At the r²SCAN molecular dynamics level, one impact of a neutral 50 eV Ar atom on hydroxylated monoclinic HfO2(-111), with 2.3 terminal OH, 2.3 bridging OH and 2.3 H2O per nm² (normal incidence, impact parameters 1.16 Å to H (0.2 Å above the surface) and 1.18 Å to O (0.3 Å below), slab at 0 K, depth measured from the topmost host atom, positive inward) (remark: one trajectory, not a mean) shows a depth of the projectile at t = 176.5 fs of -4.27 angstrom.
According to PBEsol, Ca-doped wurtzite ZnO with Ca on 25% of cation sites ((0001) layer, -1% biaxial strain, one quasi-random Zn36Ca12O48 structure, lowest polarization-inversion path found with no constraint on the path, 48 formula units) (remark: not checked against measurements) has an energy barrier to polarisation reversal, ΔE_b of 41.6 meV per formula unit.
According to binary-encounter-Bethe (BEB) theory on G0W0 levels//ωB97X-D3(BJ), gaseous MgCpPh (name: (cyclopentadienyl)(phenyl)magnesium) (remark: not checked against measurements) has a σ_ion (total, electron impact, 10 eV) of 1.00 Å², a σ_ion (total, electron impact, 12 eV) of 2.87 Å², a σ_ion (total, electron impact, 15 eV) of 6.41 Å², a σ_ion (total, electron impact, 20 eV) of 12.8 Å², a σ_ion (total, electron impact, 30 eV) of 21.7 Å² and a σ_ion (total, electron impact, 50 eV) of 28.4 Å².
At the HSE06 ΔSCF on r²SCAN geometries level, nickel substituting for titanium (Ni_Ti) in rutile (TiO2) (charge 0, atom: O with 1 Ni at 1.89 Å and 2 Ti at 1.93 to 2.00 Å, 1.9 Å from the defect) (remark: such values missed their lab check; metastable, as the same atoms form a lower defect; the ground state's spin is unsure) shows a ΔBE(O 1s) vs. defect-free bulk of 0.03 eV.
According to HSE06-D3(BJ)//r²SCAN+rVV10, the etch step *Ga + *NH2 + HF(g) → *Ga-F + NH3(g) (HF turning NH2 into NH3; once the site has reacted with 1 HF) on GaN(10-10) surface passivated with one fluorine atom on every top-layer gallium and one hydrogen atom on every top-layer nitrogen (0.99 nm² surface cell) has a calculated pre-reaction bandgap of the thin slab with surface states of 3.86 eV, an energy of the highest occupied state of the initial slab, referenced to vacuum of -8.99 eV, a LUMO level of the slab before the etch step (E_vac = 0) of -5.13 eV, a calculated electronic band gap of the thin slab model at the end of the step, including surface states, with any evolved gas removed of 3.82 eV, a slab HOMO energy vs. vacuum after reaction, with any gas-phase product removed of -8.96 eV and a slab LUMO energy vs. vacuum after reaction, with any gas-phase product removed of -5.14 eV.
At the r2SCAN level, a Zn atom (bonded to 4 O; 3.19 Å from the defect) at interstitial H (charge -1; as H on metal; nearest metals Zn at 1.6 Å, Zn at 1.7 Å, Zn at 2.8 Å, Zn at 3.1 Å and Zn at 3.2 Å) in amorphous oxide of In and Zn in the atomic ratio 1:3 (remark: such values missed their lab check; a learned potential made the glass; usually not the lowest form at this charge; includes a lasting rearrangement of the glass) shows a ⁶⁷Zn C_Q of 11.6 MHz and an asymmetry parameter η of the electric field gradient tensor of 0.48.
According to r2SCAN, osmium diffusing by the vacancy mechanism in TiAlN2 (I4_1/amd) (ordered compound, not a random alloy, X_N–V_N pair (X = migrating atom)) has a Bader atomic charge of osmium in the transition-state configuration of -2.18 e, a m_Os at the TS of 0.01 μB, a saddle-point relaxation volume of 23.6 Å³, a shortest Os–N separation in the transition-state geometry of 2.01 angstrom, a shortest Os–Ti separation in the transition-state geometry of 2.23 angstrom and a shortest Os–Al separation in the transition-state geometry of 2.23 angstrom.
At the DD-PBE0 on HSE06 geometries level, platinum substituting for gallium (Pt_Ga) in monoclinic Ga2O3 (S = 1/2 center of charge 0 and roughly C1 symmetry, on the Ga site coordinated by 6 O at 2.00 Å on average) shows a spin population summed over all Ga atoms of 0.01 electrons, a spin population summed over all O atoms of 0.36 electrons and a spin population summed over all Pt atoms of 0.64 electrons.